First-principles data

PET-OMat-S (machine-learned potential) gives cubic NiFe4Hf (No. 216) a Hill shear modulus of 76.12 GPa, an E_Hill of 195.0 GPa, a C11 of 238.4 GPa, a C12 of 103.3 GPa, a C44 of 82.41 GPa and a maximum zone-centre phonon frequency ω_max of the modelled cell of 361.9 cm-1.

PET-OMat-S (machine-learned potential) gives tetragonal Rh6Mn4InLi (No. 139) a Hill shear modulus of 65.90 GPa, an E_Hill of 171.9 GPa, a maximum zone-centre phonon frequency ω_max of the modelled cell of 363.8 cm-1, a ΔE_mix vs. P4/mmm InMn2Rh3 and P4/mmm LiMn2Rh3 of -20.21 meV per atom, a VRH Poisson's ratio of 0.304 and a longitudinal sound speed in the polycrystalline material of 5.017 km s⁻¹.

SevenNet-0 (machine-learned potential) predicts that rhombohedral SrB2PtO6 (No. 148) has a Hill shear modulus of 41.79 GPa, an E_Hill of 110.8 GPa, a C11 of 209.5 GPa, a C12 of 85.81 GPa, a C13 of 73.66 GPa and a C33 of 115.2 GPa.

PET-OMat-S (machine-learned potential) predicts that MnFe8 (I4/mmm) has a Hill shear modulus of 81.77 GPa, an E_Hill of 207.0 GPa, a C11 of 224.8 GPa, a C12 of 110.5 GPa, a C13 of 109.0 GPa and a C33 of 220.8 GPa.